IrLa$_{2}$O$_{6}$ (P2$_{1}$2$_{1}$2$_{1}$, no. 19), (1 1 0) surface by DFT-r2SCAN -> surface energy σ 0.98 J/m²
SrMg7Al8O8N8 (P1), no spin by DFT-HSE06 -> formation enthalpy -2.04 eV/atom
C$_{4}$Nb$_{3}$Ti (Cmmm, no. 65) by r2SCAN, for its lowest face -> specific surface energy 1.56 J/m², WF 3.70 eV
ordered AlAs$_{0.5}$P$_{0.5}$ (P$\bar{4}$m2, no. 115) by derived from HSE06, and from the study of doping limits (r2SCAN+rVV10, against HSE06's band edges) -> separation of the n-type and p-type Fermi-level pinning energies 3.16 eV
Bi$_{5}$Sr$_{3}$ (Fdd2, no. 43), (0 1 0) surface by DFT-r2SCAN -> E$_{vac}$ − E$_{F}$ 3.37 eV
HfN$_{5}$Y$_{4}$ (Immm, no. 71) by DFT (LDA) -> formation enthalpy -2.09 eV/atom
ordered Hf$_{1.5}$Ti$_{0.5}$N (Amm2, no. 38) by DFT-r2SCAN -> formation enthalpy -1.35 eV/atom
Ga$_{2}$SiTe (I$\bar{4}$2d, no. 122), neutral Ga vacancy by r2SCAN+rVV10 -> net moment change per monovacancy (ΔM$_{vac}$) 0.00 Bohr magnetons
O$_{2}$RbSc (R$\bar{3}$m, no. 166) by r2SCAN+rVV10 -> incompressibility 110 GPa
W$_{2}$Zr (Fd$\bar{3}$m, no. 227) by DFT-PBEsol -> incompressibility 226 GPa
ordered Cd$_{0.5}$Zn$_{0.5}$SiAs$_{2}$ (I$\bar{4}$, no. 82), carriers: holes by PBEsol, with the gap widened to HSE06's -> ε$_{∞}$ (scissor-corrected to the HSE06 gap) 10.8, static relative permittivity ε$_{r}$ with the bandgap opened to match HSE06 12.8
Sc2SbS (R-3m) by DFT-r2SCAN -> formation enthalpy -1.55 eV/atom